Simulation summary

When atomic F adsorbed on hydroxylated β-Ga2O3(010), with 5.8 terminal OH and 5.8 bridging OH per nm² (coverage 0.73 per nm²) is calculated with r²SCAN+rVV10 (remark: a bond of the surface opens), the shortest bond from adsorbate F to surface Ga is 1.83 Å and the shortest hydrogen bond (O-H···F, from the surface's H to the acceptor) is 1.87 Å.
When a Zn atom (bonded to 4 O at 1.90 to 2.04 Å) (the lower in coupling of 2 such) in amorphous In-Zn oxide (In:Zn = 1:3) (defect-free, quenched sample 2) is calculated with LAK on r²SCAN geometries (remark: such values missed their lab check; a learned potential made the glass), the quadrupole coupling C_Q of ⁶⁷Zn is 18.5 MHz.
We ran RPBE ΔSCF on r²SCAN+rVV10 geometries on a surface Si atom (bonded to Ti, and to 2 O of the adsorbate; 0.7 Å above the adsorbate-free surface's top heavy atom) beside reacted RuO4 (split into O3Ru (on Si and Ti) and O (on Si and Ti)) on clean C54 TiSi2(001) surface (surface concentration Γ = 0.64 nm⁻²) (remark: its lab check passed, but had no case like this; the thin slab distorts; the surface is metastable, as it has a lower form; other products may be lower) and found that its core-level Si 2p3/2 binding energy (from the Fermi level, calibrated to one measured line) is 100.28 eV and its core-level Si 2p3/2 binding-energy shift (relative to the substrate's own line) is 1.21 eV.
When BMe3 adsorbed on α-quartz SiO2(0001) with 9.7 geminal silanols per nm² (0.70 intact molecules per nm²) is calculated with rev-vdW-DF2//r²SCAN+rVV10 (remark: the same calculation in r2SCAN+rVV10 missed its lab check), the adsorption energy (negative if bound) is -0.32 eV.
We ran B2GP-PLYP-D3(BJ)//ωB97X-D3(BJ) on the electron-impact fragmentation of GeBr2 gas into the cation GeBr⁺ and the atomic anion Br⁻ (remark: not checked against measurements) and found that its thermochemical threshold energy at 0 K is 7.45 eV.
We ran transition-state theory on rev-vdW-DF2//r²SCAN+rVV10 on tetrakis(tert-butoxo)hafnium adsorbed on a-MoO3 surface (4.1 OH nm⁻²) representing the native oxide of molybdenum (lateral cell area: 1.46 nm²) (remark: not checked against measurements; one patch of a glass that a learned potential made) and found that its log10 of the rate constant of molecular desorption in s⁻¹ (150 °C) is 11.1.
We ran rev-vdW-DF2 on cyclo[C(CH2CH3)(SiH3)CHCHCHCH] adsorbed on the mixed Ru/Si-terminated (110) surface of CsCl-type RuSi and found that its zero-point energy change on adsorption is -0.03 eV, its net Bader charge on the adsorbate is -0.18 e, its work function change on adsorption (one adsorbate per 0.97 nm²) is -1.06 eV and its highest harmonic wavenumber of the adsorbate is 3099 cm-1.
When the gas-phase DEA reaction SO2 + e⁻ → SO + O⁻ is calculated with B2GP-PLYP-D3(BJ)//ωB97X-D3(BJ) (remark: not checked against measurements), the thermochemical threshold energy at 0 K is 4.00 eV.
When an O atom (bonded to 1 Ga and 2 Zn; 3.80 Å from the defect) at interstitial H (charge -1; as H on metal; nearest metals Ga at 1.6 Å, In at 2.3 Å, Zn at 2.7 Å, Ga at 3.0 Å and Ga at 3.0 Å) in amorphous InGaZnO4 of low density (4.75 g/cm³) is calculated with r2SCAN (remark: not checked against measurements; a learned potential made the glass; usually not the lowest form at this charge; includes a lasting rearrangement of the glass; without the cell's charged background, about 0.2 eV higher per unit of positive charge; with the core hole its sign may differ), the initial-state O 1s binding-energy shift (relative to its element's mean in the defect-free film) is -0.59 eV and the initial-state O 1s binding-energy shift (relative to the same atom without the defect) is 0.10 eV.
When the transition state of the gas-phase protolysis Ru(EtCp)(dmpd) + HCl → Ru(dmpd)Cl + EtCpH (singlet path; EtCpH: 1-ethylcyclopentadiene, dmpd: 2,4-dimethylpentadienyl) is calculated with ωB97X-D3(BJ), the magnitude of the imaginary frequency is 237 cm-1 and the total Hirshfeld charge on the first reactant's atoms is 0.50 e.
When the second transition state in the aqueous cleavage of the Si-C bond of Si(OH)3-CH2NH2 (a cluster model of a low-k film, as made or after a plasma) by water (3 further explicit waters, in pure water, associative path; at this point: Si-C breaks and H transfer) is calculated with ωB97M-V/SMD//B3LYP-D4, the Si-C Wiberg bond order (bond to the leaving group) is 0.19, the intrinsic atomic orbital charge on the central Si is 1.88 e and the intrinsic atomic orbital charge on the leaving C is -0.70 e.
When a two-atom system of uncharged Cl and Ba in free space (lowest electronic state obtained, classical binary collision, repulsive part of the potential only, energy in the centre-of-mass frame) is calculated with scalar-relativistic MP2 (remark: not checked against measurements), the momentum-transfer cross section (at 100 eV) is 4.96 Å², the momentum-transfer cross section (at 300 eV) is 2.92 Å², the momentum-transfer cross section (at 1000 eV) is 1.42 Å² and the momentum-transfer cross section (at 3000 eV) is 0.683 Å².
When an oxygen interstitial defect complexed with arsenic at the silicon position in 4H-SiC (4H polytype, charge 0, spin 1/2, on the quasi-cubic site of Si, about C1 symmetry, nucleus: As with 4 C at 1.89 to 1.92 Å, part of the defect, 3.66 Å from the atom with the most spin) is calculated with PBEsol on HSE06 geometries (remark: this charge is never the stable one; probably depends on the cell's size; rough, as it's sensitive to the k-mesh; the isotropic part lacks core polarization; in a test radical the isotropic part was over 25% off the all-electron value), the isotropic ⁷⁵As hyperfine coupling a is 163 MHz and the axial ⁷⁵As hyperfine coupling b (A∥ = a + 2b) is 1.94 MHz.
We ran rev-vdW-DF2//r²SCAN+rVV10 on Sn(NMe2)4 adsorbed on Ge(100)-(2×1), with one Cl on each dimer atom (0.78 intact molecules per nm²) (remark: not checked against measurements; the gap nearly closes, so it's sensitive to the cell and method; at best metastable, as a reacted form is lower in r2SCAN+rVV10) and found that its adsorption energy (negative if bound) is -0.61 eV.
We ran PBE0-D3(BJ) on r²SCAN+rVV10 geometries on the reaction Si-O + HF → Si-F + H-O of one molecule with one Si-O bond in Al2SiO5 (amorphous) (average of 2 typical bonds) (remark: barely checked against measurements; a learned potential made the glass; probably about 0.2 eV too low, to judge by coupled cluster on molecules; the search is unsure in glasses with a metal; the molecule may have easier ways to react; at some sites it includes a lasting rearrangement of the glass) and found that its transition-state energy (relative to the free gas and the empty glass) is 1.13 eV.
When a Zn atom (neighbours O at 1.95, 1.98, 2.04 and 2.05 Å; nearest metal Zn at 2.91 Å; 2.74 Å from the defect) at interstitial H (charge 0; as H on metal; nearest metals Zn at 1.8 Å, Zn at 2.4 Å, Zn at 2.4 Å, Zn at 2.7 Å and Zn at 3.1 Å) in non-crystalline In–Ga–Zn oxide with [In]:[Ga]:[Zn] = 1:1:2 is calculated with r2SCAN (remark: a learned potential made the glass; this form is never the stable one in HSE06), the net s spin on the atom (in its PAW sphere) is -0.002 electrons, the net p spin on the atom (in its PAW sphere) is -0.002 electrons and the net d spin on the atom (in its PAW sphere) is 0.001 electrons.
When Sn-doped rutile TiO2 (1 Sn replacing Ti in 8 formula units) (stress-free, space group C2/m, the ideal rutile cell's axes a ≤ b) is calculated with PBEsol on r²SCAN+rVV10 geometries (remark: not checked against measurements), the mean Born effective charge of Ti along a is 6.06 e, the mean Born effective charge of Ti along b is 6.06 e, the mean Born effective charge of Ti along c is 7.39 e, the mean Born effective charge of Sn along a is 4.74 e, the mean Born effective charge of Sn along b is 4.74 e and the mean Born effective charge of Sn along c is 5.22 e.
We ran r²SCAN + a wind-force scattering model on the migration of a lattice Mo atom into a neighboring V_Mo site in Mo5Si3 (I4/mcm) (2.45 Å hop between symmetry-equivalent Mo sites (Wyckoff 4b), jump vector (0, 0, -0.5) in fractional coordinates) (remark: this method missed its lab check; its sign is often wrong in transition metals) and found that its electron-wind coefficient K, the wind's effective charge times the resistivity (negative if pushed along the electron flow) (current along the jump) is -216 μΩ cm.
We ran ωB97X-D3(BJ) on the homogeneous gas-phase silylation step ZnCl2 + SiH2Cl2 → Zn(SiHCl2)Cl + HCl and found that its Zn-Si distance (new bond in the first product) is 2.34 Å, its Zn-Si Mayer bond order (new bond in the first product) is 0.92, its Hirshfeld charge on the Zn in the first product is 0.44 e, its H-Cl distance (new bond in the second product) is 1.28 Å and its H-Cl Mayer bond order (new bond in the second product) is 0.99.
We ran HSE06 + Boltzmann transport with a constant mean free path on SrZn5 (Pnma) (r2SCAN-optimized geometry with lattice parameters b < c < a) (remark: the same calculation in r2SCAN missed its lab check; a component's sign depends on the scattering that is assumed) and found that its ordinary weak-field Hall coefficient at 295 K (negative if electron-like) (field along a) is 4.31 ×10⁻¹⁰ m³/C, its ordinary weak-field Hall coefficient at 295 K (negative if electron-like) (field along b) is 3.15 ×10⁻¹⁰ m³/C, its ordinary weak-field Hall coefficient at 295 K (negative if electron-like) (field along c) is 4.95 ×10⁻¹⁰ m³/C and its ordinary weak-field Hall coefficient at 295 K (negative if electron-like) (averaged over directions) is 4.14 ×10⁻¹⁰ m³/C.
We ran HSE06 on oxygen vacancy with 2 incorporated hydrogen atoms near the interface of amorphous Al2O3 on amorphous InGaZnO4 (at a depth of 5.1 Å in amorphous Al2O3 from interface 1) (remark: one site in one model; a nearby site is lower; a lower state of another sort isn't counted; a lower structure may be missing; not checked against measurements) and found that its binding energy (positive if bound) relative to 2 free H atoms (charge +2 before and after) is 5.58 eV and its binding energy (positive if bound) relative to 2 free H atoms (Fermi level at the CBM of amorphous InGaZnO4) is 5.58 eV.
When BH3 adsorbed on Ir(111) precovered with 21.3 B per nm² (1.03 nm² cell) is calculated with rev-vdW-DF2 (remark: the surface itself rearranges; the search may have missed a lower arrangement of the layer), the shortest bond from adsorbate B to surface B is 1.70 Å, the shortest bond from adsorbate H to surface B is 1.39 Å and the longest B-H bond length within the adsorbate is 1.32 Å.
When the homogeneous gas-phase silylation step MoCl5 + SiH4 → Mo(SiH3)Cl4 + HCl is calculated with ωB97X-D3(BJ), the Mo-Si distance (new bond in the first product) is 2.55 Å, the Mo-Si Mayer bond order (new bond in the first product) is 0.88, the Hirshfeld charge on the Mo in the first product is 0.54 e, the H-Cl distance (new bond in the second product) is 1.28 Å and the H-Cl Mayer bond order (new bond in the second product) is 0.99.
We ran rev-vdW-DF2 on subsurface interstitial O under the Al-terminated γ-TiAl(110) surface (indices of the four-atom cell, the most weakly bound atom of an adsorbed layer of 4.4 O atoms/nm² (3 per cell), with the others left on the surface, most stable site 2.15 to 5 Å deep) and found that its vibrational frequency of O in the fixed host (lowest of three modes) is 434 cm⁻¹, its vibrational frequency of O in the fixed host (middle of three modes) is 453 cm⁻¹ and its vibrational frequency of O in the fixed host (highest of three modes) is 474 cm⁻¹.